Simulation summary

DFT-r2SCAN predicts that Au₂NbVS₄ [P6̄m2] has an Au 5d partial density of states at the Fermi level per eV per Au atom of 0.005, a Nb 4d partial density of states at the Fermi level per eV per Nb atom of 0.14, a V 3d partial density of states at the Fermi level per eV per V atom of 0.033 and a S 3p partial density of states at the Fermi level per eV per S atom of 0.010. DFT-r2SCAN gives Ca₂Ir₃AuGe₄ [P4̄m2] a Ca 3d partial density of states at the Fermi level per eV per Ca atom of 0.39, an Ir 5d partial density of states at the Fermi level per eV per Ir atom of 0.69, an Au 5d partial density of states at the Fermi level per eV per Au atom of 0.23, a Ge 4s partial density of states at the Fermi level per eV per Ge atom of 0.039 and a Ge 4p partial density of states at the Fermi level per eV per Ge atom of 0.43. DFT-r2SCAN predicts that SrPdPt₂ [R3̄m] has a Sr 4d partial density of states at the Fermi level per eV per Sr atom of 0.11, a Pd 4d partial density of states at the Fermi level per eV per Pd atom of 0.72 and a Pt 5d partial density of states at the Fermi level per eV per Pt atom of 0.73. DFT-r2SCAN predicts that Ba₃In₈Ga₃ [C2/m] has a Ba 5d partial density of states at the Fermi level per eV per Ba atom of 0.45, an In 5s partial density of states at the Fermi level per eV per In atom of 0.079, an In 5p partial density of states at the Fermi level per eV per In atom of 0.33, a Ga 4s partial density of states at the Fermi level per eV per Ga atom of 0.081 and a Ga 4p partial density of states at the Fermi level per eV per Ga atom of 0.30. DFT-r2SCAN predicts that LaTaRu [P4/nmm] has a La 5d partial density of states at the Fermi level per eV per La atom of 1.31, a La 4f partial density of states at the Fermi level per eV per La atom of 0.13, a Ta 5d partial density of states at the Fermi level per eV per Ta atom of 0.92 and a Ru 4d partial density of states at the Fermi level per eV per Ru atom of 0.50. DFT-r2SCAN gives Y₈GeSe₃S₄ [R3̄m] an Y 4d partial density of states at the Fermi level per eV per Y atom of 0.64, a Ge 4s partial density of states at the Fermi level per eV per Ge atom of 0.004, a Ge 4p partial density of states at the Fermi level per eV per Ge atom of 0.13, a Se 4p partial density of states at the Fermi level per eV per Se atom of 0.081 and a S 3p partial density of states at the Fermi level per eV per S atom of 0.057. r²SCAN+rVV10 gives FrEuZnTe₃ [Cmcm] a Eu 5d partial density of states at the Fermi level per eV per Eu atom of 0.061, a Eu 4f partial density of states at the Fermi level per eV per Eu atom of 1.63, a Zn 3d partial density of states at the Fermi level per eV per Zn atom of 0.012, a Te 5s partial density of states at the Fermi level per eV per Te atom of 0.002 and a Te 5p partial density of states at the Fermi level per eV per Te atom of 0.45. DFT-r2SCAN predicts that RhInSn [I4/mmm] has a Rh 4d partial density of states at the Fermi level per eV per Rh atom of 0.63, an In 5s partial density of states at the Fermi level per eV per In atom of 0.084, an In 5p partial density of states at the Fermi level per eV per In atom of 0.37, a Sn 5s partial density of states at the Fermi level per eV per Sn atom of 0.17 and a Sn 5p partial density of states at the Fermi level per eV per Sn atom of 0.27. r²SCAN+rVV10 predicts that SrCaCuAl [R3m] has a Sr 4d partial density of states at the Fermi level per eV per Sr atom of 0.70, a Ca 3d partial density of states at the Fermi level per eV per Ca atom of 0.44, a Cu 3d partial density of states at the Fermi level per eV per Cu atom of 0.11 and an Al 3p partial density of states at the Fermi level per eV per Al atom of 1.08. DFT-r2SCAN gives ZrTi₂Bi [Cmcm] a Zr 4d partial density of states at the Fermi level per eV per Zr atom of 0.86, a Ti 3d partial density of states at the Fermi level per eV per Ti atom of 0.49, a Bi 6s partial density of states at the Fermi level per eV per Bi atom of 0.003 and a Bi 6p partial density of states at the Fermi level per eV per Bi atom of 0.066. DFT-r2SCAN gives ScCuZn₃ [P2₁/m] a Sc 3d partial density of states at the Fermi level per eV per Sc atom of 0.97, a Cu 3d partial density of states at the Fermi level per eV per Cu atom of 0.081 and a Zn 3d partial density of states at the Fermi level per eV per Zn atom of 0.009. DFT-r2SCAN gives Ir3Se8 [R-3] an Ir 5d partial density of states at the Fermi level per eV per Ir atom of 0.48 and a Se 4p partial density of states at the Fermi level per eV per Se atom of 0.29. DFT-r2SCAN gives Ni₃Pd₃S₈ [R3̄m] a Ni 3d partial density of states at the Fermi level per eV per Ni atom of 0.44, a Pd 4d partial density of states at the Fermi level per eV per Pd atom of 0.38 and a S 3p partial density of states at the Fermi level per eV per S atom of 0.39. r²SCAN+rVV10 gives La₆Si₂BiTe₃ [C2/m] a Te 5p partial density of states at the Fermi level per eV per Te atom of 0.044. DFT-r2SCAN gives Sc2HfInC [P4/mmm] a Sc 3d partial density of states at the Fermi level per eV per Sc atom of 0.52, a Hf 5d partial density of states at the Fermi level per eV per Hf atom of 0.75, an In 5s partial density of states at the Fermi level per eV per In atom of 0.002, an In 5p partial density of states at the Fermi level per eV per In atom of 0.016 and a C 2p partial density of states at the Fermi level per eV per C atom of 0.051. DFT-r2SCAN predicts that Pt₂Ag₃Au₄ [C2/m] has a Pt 5d partial density of states at the Fermi level per eV per Pt atom of 0.35, an Ag 4d partial density of states at the Fermi level per eV per Ag atom of 0.048 and an Au 5d partial density of states at the Fermi level per eV per Au atom of 0.086. DFT-r2SCAN gives Ta₃S₅ [P1] a Ta 5d partial density of states at the Fermi level per eV per Ta atom of 0.11 and a S 3p partial density of states at the Fermi level per eV per S atom of 0.018. DFT-r2SCAN predicts that SrIr2InSn [P4/nmm] has a Sr 4d partial density of states at the Fermi level per eV per Sr atom of 0.30, an Ir 5d partial density of states at the Fermi level per eV per Ir atom of 0.37, an In 5s partial density of states at the Fermi level per eV per In atom of 0.068, an In 5p partial density of states at the Fermi level per eV per In atom of 0.34, a Sn 5s partial density of states at the Fermi level per eV per Sn atom of 0.062 and a Sn 5p partial density of states at the Fermi level per eV per Sn atom of 0.22. DFT-r2SCAN predicts that Sr₂CuZn₂ [C2/m] has a Sr 4d partial density of states at the Fermi level per eV per Sr atom of 0.68, a Cu 3d partial density of states at the Fermi level per eV per Cu atom of 0.058 and a Zn 3d partial density of states at the Fermi level per eV per Zn atom of 0.005. DFT-r2SCAN predicts that Sr2Rh4Sb3 [Cmce] has a Sr 4d partial density of states at the Fermi level per eV per Sr atom of 0.30, a Rh 4d partial density of states at the Fermi level per eV per Rh atom of 0.75, a Sb 5s partial density of states at the Fermi level per eV per Sb atom of 0.093 and a Sb 5p partial density of states at the Fermi level per eV per Sb atom of 0.42. DFT-r2SCAN gives Ti₄CoGe [P4/mcc] a Ti 3d partial density of states at the Fermi level per eV per Ti atom of 1.42, a Co 3d partial density of states at the Fermi level per eV per Co atom of 0.89, a Ge 4s partial density of states at the Fermi level per eV per Ge atom of 0.020 and a Ge 4p partial density of states at the Fermi level per eV per Ge atom of 0.14. DFT-r2SCAN predicts that Bi₂InO₅ [Pnma] has a Bi 6s partial density of states at the Fermi level per eV per Bi atom of 0.17, a Bi 6p partial density of states at the Fermi level per eV per Bi atom of 0.015, an In 5s partial density of states at the Fermi level per eV per In atom of 0.002, an In 5p partial density of states at the Fermi level per eV per In atom of 0.022 and an O 2p partial density of states at the Fermi level per eV per O atom of 0.19. DFT-r2SCAN gives Ni₁₅CuGe₄ [P4/mmm] a Ni 3d partial density of states at the Fermi level per eV per Ni atom of 0.81, a Cu 3d partial density of states at the Fermi level per eV per Cu atom of 0.40, a Ge 4s partial density of states at the Fermi level per eV per Ge atom of 0.053 and a Ge 4p partial density of states at the Fermi level per eV per Ge atom of 0.12. DFT-r2SCAN predicts that ordered BaGa₀.₅Al₃.₅ [P4̄m2] has a Ba 5d partial density of states at the Fermi level per eV per Ba atom of 0.20, a Ga 4s partial density of states at the Fermi level per eV per Ga atom of 0.069, a Ga 4p partial density of states at the Fermi level per eV per Ga atom of 0.15 and an Al 3p partial density of states at the Fermi level per eV per Al atom of 0.17. DFT-r2SCAN gives Sc3Ag2Zn4 [C2/m] a Sc 3d partial density of states at the Fermi level per eV per Sc atom of 1.01, an Ag 4d partial density of states at the Fermi level per eV per Ag atom of 0.054 and a Zn 3d partial density of states at the Fermi level per eV per Zn atom of 0.010. r²SCAN+rVV10 gives Ba₃Bi₅ [Fdd2] a Ba 5d partial density of states at the Fermi level per eV per Ba atom of 0.22, a Bi 6s partial density of states at the Fermi level per eV per Bi atom of 0.046 and a Bi 6p partial density of states at the Fermi level per eV per Bi atom of 0.41. DFT-r2SCAN gives YPdAs [P6₃/mmc] an Y 4d partial density of states at the Fermi level per eV per Y atom of 0.52, a Pd 4d partial density of states at the Fermi level per eV per Pd atom of 0.056, an As 4s partial density of states at the Fermi level per eV per As atom of 0.008 and an As 4p partial density of states at the Fermi level per eV per As atom of 0.069. DFT-r2SCAN predicts that Ca₂Pt₆BP [Pmmn] has a Ca 3d partial density of states at the Fermi level per eV per Ca atom of 0.13, a Pt 5d partial density of states at the Fermi level per eV per Pt atom of 0.28, a B 2p partial density of states at the Fermi level per eV per B atom of 0.23 and a P 3p partial density of states at the Fermi level per eV per P atom of 0.37. DFT-r2SCAN gives SrNi₂Sb₂ [I4/mmm] a Sr 4d partial density of states at the Fermi level per eV per Sr atom of 0.32, a Ni 3d partial density of states at the Fermi level per eV per Ni atom of 0.57, a Sb 5s partial density of states at the Fermi level per eV per Sb atom of 0.036 and a Sb 5p partial density of states at the Fermi level per eV per Sb atom of 0.31. DFT-r2SCAN gives CoSb2 [Pnnm] a Co 3d partial density of states at the Fermi level per eV per Co atom of 0.46, a Sb 5s partial density of states at the Fermi level per eV per Sb atom of 0.016 and a Sb 5p partial density of states at the Fermi level per eV per Sb atom of 0.16. DFT-r2SCAN gives Ca₂VPt₄Ge₃ [P4̄m2] a Ca 3d partial density of states at the Fermi level per eV per Ca atom of 0.25, a V 3d partial density of states at the Fermi level per eV per V atom of 1.02, a Pt 5d partial density of states at the Fermi level per eV per Pt atom of 0.37, a Ge 4s partial density of states at the Fermi level per eV per Ge atom of 0.028 and a Ge 4p partial density of states at the Fermi level per eV per Ge atom of 0.40. DFT-r2SCAN gives La3Rh4Ga4 [C2/m] a La 5d partial density of states at the Fermi level per eV per La atom of 0.71, a La 4f partial density of states at the Fermi level per eV per La atom of 0.090, a Rh 4d partial density of states at the Fermi level per eV per Rh atom of 0.52, a Ga 4s partial density of states at the Fermi level per eV per Ga atom of 0.058 and a Ga 4p partial density of states at the Fermi level per eV per Ga atom of 0.59.